Relaxed structures from a DFT study of Zn on Sn's site beside a vacancy of S in free-standing monolayer 1T-SnS2

They can include metastable forms and reference structures, such as a clean host or a free molecule. Learned potentials proposed many of the starting structures, and made any amorphous part.

A slab (S71Sn35Zn, charge +1, net moment 1 μB), relaxed in rev-vdW-DF2:
107
Lattice="22.0974 0 0 -11.0487 19.1369 0 0 0 19" pbc="T T F"
S 3.798 4.309 7.923
S 18.301 4.308 7.919
S 11.05 16.921 7.934
S 0 4.212 8.034
S 16.556 7.462 8.048
S 9.19 13.785 8.026
S 12.907 13.786 8.027
S -7.355 17.029 8.041
S 7.355 17.029 8.038
S 5.504 1.061 8.084
S 9.202 1.057 8.103
S 12.894 1.057 8.101
S 16.594 1.06 8.08
S 7.391 4.248 8.067
S 11.048 4.245 8.084
S 14.705 4.248 8.063
S -1.845 7.441 8.052
S 1.848 7.441 8.054
S 9.213 7.44 8.066
S 12.883 7.439 8.063
S 5.542 7.461 8.053
S -3.681 10.632 8.088
S 0 10.63 8.092
S 3.682 10.632 8.09
S 7.361 10.626 8.068
S 11.048 10.616 8.053
S 14.736 10.627 8.066
S -5.518 13.821 8.079
S -1.839 13.821 8.105
S 1.839 13.821 8.105
S 5.519 13.82 8.079
S -3.683 17.012 8.099
S 0 17.007 8.112
S 3.683 17.011 8.097
S 1.721 1.053 8.162
S 20.379 1.052 8.163
Sn 2.036 3.266 9.284
Sn 20.061 3.267 9.283
Zn 11.051 18.875 9.3
Sn 5.578 3.18 9.542
Sn 16.519 3.18 9.537
Sn 0.001 6.391 9.519
Sn 3.716 6.417 9.516
Sn 7.383 6.387 9.547
Sn 14.714 6.387 9.542
Sn 18.382 6.417 9.51
Sn 12.886 9.573 9.549
Sn 7.379 12.763 9.547
Sn 11.049 12.757 9.518
Sn 14.719 12.763 9.546
Sn 9.243 15.948 9.456
Sn 12.855 15.949 9.46
Sn 9.22 3.186 9.577
Sn 12.877 3.186 9.575
Sn 11.049 6.381 9.561
Sn -1.843 9.58 9.568
Sn 1.843 9.58 9.569
Sn 5.539 9.584 9.563
Sn 9.211 9.574 9.551
Sn 16.559 9.584 9.559
Sn -3.689 12.765 9.58
Sn 0 12.763 9.593
Sn 3.689 12.765 9.581
Sn -5.543 15.948 9.56
Sn -1.846 15.944 9.596
Sn 1.846 15.944 9.595
Sn 5.542 15.948 9.558
Sn -7.404 19.117 9.565
Sn -3.691 19.126 9.582
Sn 0 19.128 9.591
Sn 3.691 19.126 9.578
Sn 7.403 19.116 9.563
S -1.825 5.212 10.936
S 1.824 5.212 10.938
S -9.323 18.116 10.931
S 9.322 18.116 10.929
S 3.623 2.175 10.978
S 18.472 2.175 10.975
S 5.507 5.309 11.006
S 9.202 5.317 11.049
S 12.897 5.316 11.047
S 16.591 5.309 11.001
S -3.676 8.48 11.039
S 0 8.469 11.04
S 3.676 8.482 11.043
S 7.365 8.499 11.04
S 11.049 8.504 11.039
S 14.733 8.498 11.037
S 9.216 11.696 11.028
S 12.882 11.695 11.027
S -7.41 14.916 11.01
S 7.41 14.919 11.009
S 11.048 14.881 10.982
S 7.355 2.127 11.063
S 11.049 2.124 11.071
S 14.743 2.127 11.059
S -5.536 11.698 11.051
S -1.845 11.685 11.067
S 1.844 11.686 11.068
S 5.536 11.699 11.053
S -3.702 14.889 11.065
S 0 14.883 11.081
S 3.702 14.89 11.064
S -5.559 18.082 11.058
S -1.852 18.075 11.078
S 1.853 18.076 11.077
S 5.559 18.082 11.055

A slab (S71Sn35Zn), relaxed in rev-vdW-DF2:
107
Lattice="22.0974 0 0 -11.0487 19.1369 0 0 0 19" pbc="T T F"
S 3.824 4.327 7.91
S 18.274 4.326 7.911
S 0 4.23 7.977
S -1.857 7.45 8.034
S 1.857 7.451 8.034
S 11.048 16.913 8.037
S 5.51 1.053 8.103
S 9.206 1.059 8.116
S 12.892 1.059 8.116
S 16.588 1.052 8.105
S 7.4 4.253 8.084
S 11.049 4.253 8.11
S 14.699 4.253 8.085
S 5.555 7.473 8.064
S 9.219 7.452 8.101
S 12.88 7.451 8.102
S 16.543 7.472 8.065
S -3.688 10.634 8.098
S 0 10.63 8.088
S 3.688 10.634 8.098
S 7.37 10.638 8.109
S 11.049 10.637 8.115
S 14.727 10.638 8.109
S -5.523 13.82 8.109
S -1.84 13.817 8.11
S 1.84 13.817 8.11
S 5.522 13.82 8.109
S 9.197 13.81 8.118
S 12.9 13.81 8.117
S -7.362 17.015 8.085
S -3.682 17.004 8.107
S 0 17.004 8.114
S 3.681 17.003 8.108
S 7.361 17.014 8.086
S 1.736 1.057 8.163
S 20.363 1.055 8.166
Sn 2.04 3.248 9.224
Sn 20.058 3.247 9.225
Zn 11.05 18.851 9.433
Sn 5.576 3.17 9.549
Sn 0 6.373 9.473
Sn 3.716 6.406 9.504
Sn 18.382 6.405 9.504
Sn 9.219 3.184 9.594
Sn 12.879 3.184 9.595
Sn 16.522 3.169 9.551
Sn 7.383 6.387 9.567
Sn 11.049 6.384 9.594
Sn 14.715 6.386 9.568
Sn -1.843 9.573 9.561
Sn 1.843 9.573 9.561
Sn 5.538 9.583 9.58
Sn 9.212 9.583 9.597
Sn 12.885 9.583 9.597
Sn 16.559 9.583 9.581
Sn -3.691 12.767 9.592
Sn 0 12.761 9.591
Sn 3.691 12.767 9.592
Sn 7.378 12.774 9.6
Sn 11.049 12.78 9.602
Sn 14.719 12.774 9.599
Sn -1.847 15.946 9.598
Sn 1.847 15.946 9.599
Sn -5.548 15.959 9.588
Sn 5.547 15.958 9.589
Sn 9.238 15.984 9.583
Sn 12.858 15.984 9.581
Sn -7.439 19.121 9.598
Sn -3.699 19.124 9.59
Sn 0 19.127 9.598
Sn 3.698 19.124 9.591
Sn 7.439 19.119 9.601
S -1.814 5.192 10.894
S 1.816 5.193 10.894
S 3.633 2.204 10.978
S 18.466 2.204 10.979
S 5.506 5.312 11.009
S 16.592 5.312 11.011
S 0 8.45 11.016
S -3.666 8.468 11.039
S 3.666 8.468 11.039
S -9.261 18.105 11.02
S 9.258 18.102 11.022
S 7.363 2.132 11.075
S 11.049 2.124 11.086
S 14.734 2.131 11.076
S 9.201 5.316 11.072
S 12.896 5.316 11.072
S 7.359 8.495 11.067
S 11.049 8.5 11.08
S 14.739 8.495 11.068
S -5.519 11.685 11.077
S -1.839 11.676 11.066
S 1.839 11.676 11.066
S 5.518 11.685 11.077
S 9.207 11.687 11.088
S 12.89 11.688 11.089
S -7.373 14.894 11.069
S -3.688 14.887 11.076
S 0 14.879 11.08
S 3.688 14.886 11.077
S 7.373 14.893 11.07
S 11.049 14.875 11.09
S -5.534 18.092 11.069
S -1.845 18.075 11.08
S 1.844 18.075 11.081
S 5.533 18.091 11.071

A slab (S71Sn35Zn, charge -1, net moment 1 μB), relaxed in rev-vdW-DF2:
107
Lattice="22.0974 0 0 -11.0487 19.1369 0 0 0 19" pbc="T T F"
S 3.822 4.322 7.91
S 18.28 4.318 7.909
S 0.004 4.213 7.952
S -1.875 7.457 8.019
S 1.873 7.455 8.019
S 11.051 16.906 8.014
S 1.737 1.056 8.133
S 5.525 1.055 8.095
S 9.2 1.063 8.116
S 12.901 1.061 8.114
S 16.578 1.057 8.092
S 20.371 1.051 8.137
S 7.405 4.24 8.082
S 14.702 4.24 8.081
S 11.049 4.252 8.112
S 5.546 7.473 8.06
S 9.23 7.451 8.1
S 12.871 7.452 8.1
S 16.553 7.469 8.058
S -3.691 10.627 8.087
S -0.005 10.635 8.074
S 3.691 10.626 8.086
S 7.371 10.636 8.104
S 11.05 10.627 8.112
S 14.724 10.637 8.104
S -5.534 13.825 8.103
S -1.836 13.823 8.102
S 1.83 13.824 8.1
S 5.529 13.822 8.098
S 9.192 13.809 8.105
S 12.905 13.81 8.109
S -7.363 17.009 8.076
S -3.685 17.006 8.104
S 0 16.998 8.11
S 3.679 17.005 8.1
S 7.361 17.009 8.069
Sn 2.03 3.242 9.22
Sn 20.072 3.244 9.225
Zn 11.044 18.852 9.398
Sn 5.572 3.17 9.546
Sn 16.529 3.168 9.545
Sn -0.001 6.368 9.462
Sn 3.71 6.404 9.5
Sn 18.387 6.403 9.5
Sn -1.844 9.57 9.548
Sn 1.839 9.569 9.547
Sn 9.219 3.183 9.598
Sn 12.883 3.183 9.596
Sn 7.381 6.384 9.567
Sn 11.051 6.382 9.596
Sn 14.72 6.383 9.566
Sn 5.536 9.581 9.575
Sn 9.212 9.579 9.596
Sn 12.887 9.58 9.595
Sn 16.559 9.581 9.575
Sn -3.693 12.765 9.585
Sn -0.003 12.76 9.581
Sn 3.688 12.764 9.583
Sn 7.376 12.773 9.591
Sn 11.048 12.777 9.595
Sn 14.717 12.774 9.593
Sn -1.85 15.947 9.595
Sn 1.846 15.947 9.593
Sn -5.551 15.961 9.583
Sn 5.547 15.959 9.577
Sn 9.238 15.984 9.563
Sn 12.856 15.987 9.572
Sn -7.447 19.126 9.585
Sn -3.702 19.126 9.588
Sn 0 19.128 9.599
Sn 3.701 19.124 9.585
Sn 7.444 19.123 9.583
S -1.835 5.2 10.898
S 1.833 5.194 10.894
S 3.623 2.207 10.974
S 18.47 2.205 10.974
S 5.493 5.308 11.01
S 16.607 5.305 11.009
S -3.667 8.471 11.031
S -0.004 8.466 11.007
S 3.667 8.47 11.031
S -9.28 18.109 11.005
S 9.269 18.098 11
S 7.361 2.129 11.075
S 11.049 2.133 11.091
S 14.741 2.128 11.073
S 9.211 5.313 11.076
S 12.89 5.314 11.076
S 7.357 8.506 11.068
S 11.051 8.5 11.081
S 14.738 8.505 11.068
S -5.532 11.686 11.073
S -1.832 11.671 11.057
S 1.827 11.672 11.056
S 5.527 11.683 11.071
S 9.2 11.687 11.084
S 12.896 11.686 11.085
S -7.38 14.898 11.063
S -3.695 14.894 11.073
S -0.001 14.877 11.074
S 3.689 14.894 11.069
S 7.376 14.894 11.056
S 11.044 14.884 11.078
S -5.536 18.09 11.065
S -1.857 18.072 11.081
S 1.855 18.07 11.079
S 5.531 18.089 11.06

A slab (S71Sn35Zn, charge -2), relaxed in rev-vdW-DF2:
107
Lattice="22.0974 0 0 -11.0487 19.1369 0 0 0 19" pbc="T T F"
S 1.82 1.133 7.719
S 3.853 4.386 7.73
S 10.977 16.818 7.817
S -7.383 16.99 7.841
S 5.545 1.075 7.867
S 7.437 4.269 7.943
S -0.006 4.352 7.879
S -3.69 17.014 7.936
S 9.228 1.071 7.987
S 9.249 7.439 8.016
S 1.825 7.477 7.962
S 5.56 7.488 7.956
S -3.69 10.628 8.029
S 3.684 10.646 7.995
S 7.373 10.628 8.018
S 11.065 10.605 8.026
S 14.751 10.59 8.036
S -0.037 10.653 7.993
S -5.536 13.809 7.962
S -1.859 13.827 7.988
S 1.823 13.832 8.003
S 5.501 13.813 8.021
S 9.177 13.798 8.023
S 12.893 13.762 7.962
S -0.007 17.02 8.007
S 12.919 1.06 8.078
S 11.108 4.246 8.053
S -1.886 7.449 8.058
S 12.941 7.411 8.084
S 16.624 7.372 8.144
S 3.663 17.018 8.052
S 7.313 17.008 8.052
S 20.27 0.977 8.159
S 16.614 1.06 8.178
S 14.826 4.223 8.17
S 18.59 4.143 8.366
Sn 1.965 3.31 8.937
Zn 11.095 18.94 8.882
Sn 3.561 0.024 9.263
Sn 5.539 3.193 9.342
Sn 7.325 0.006 9.409
Sn 3.685 6.423 9.389
Sn -5.579 15.978 9.39
Sn 12.811 16 9.359
Sn 11.048 -0.001 9.506
Sn 9.223 3.186 9.479
Sn -0.023 6.355 9.484
Sn 7.381 6.385 9.451
Sn 11.078 6.37 9.533
Sn -5.514 9.559 9.546
Sn -1.844 9.56 9.518
Sn 1.83 9.582 9.456
Sn 5.528 9.579 9.484
Sn 9.219 9.57 9.508
Sn 12.906 9.559 9.53
Sn -3.706 12.769 9.476
Sn -0.015 12.766 9.476
Sn 3.676 12.766 9.489
Sn 7.363 12.762 9.508
Sn 11.04 12.771 9.479
Sn 14.709 12.775 9.468
Sn 5.534 15.945 9.537
Sn -1.868 15.958 9.46
Sn 1.837 15.953 9.504
Sn 9.202 15.995 9.503
Sn 12.932 3.172 9.579
Sn 14.78 6.347 9.624
Sn 3.722 19.123 9.586
Sn 16.663 3.129 9.727
Sn -3.622 6.33 9.686
Sn 7.473 19.092 9.669
Sn -1.642 2.994 9.934
S -9.411 18.238 10.632
S 3.541 2.2 10.685
S 1.892 5.19 10.787
S -5.621 18.128 10.828
S 7.305 2.135 10.898
S 5.507 5.299 10.861
S 3.691 8.478 10.938
S -3.735 14.924 10.92
S 11.075 14.871 10.94
S -7.418 14.961 10.876
S -1.904 18.089 10.936
S 11.002 2.117 11.005
S 9.189 5.307 10.97
S 0.053 8.53 10.957
S 7.364 8.484 10.965
S 11.048 8.497 11.007
S 14.727 8.52 11.05
S -1.852 11.722 10.97
S 1.835 11.707 10.957
S 5.507 11.665 10.98
S 9.217 11.673 10.988
S 12.889 11.7 10.976
S -5.552 11.752 10.976
S 7.361 14.819 10.996
S -0.034 14.891 10.96
S 3.654 14.858 10.991
S 1.794 18.056 11.013
S 14.683 2.099 11.109
S 12.873 5.312 11.063
S -3.689 8.577 11.05
S 9.169 17.92 11.076
S 5.48 18.006 11.065
S 16.58 5.318 11.166
S -1.749 5.61 11.2
S 18.288 1.969 11.281
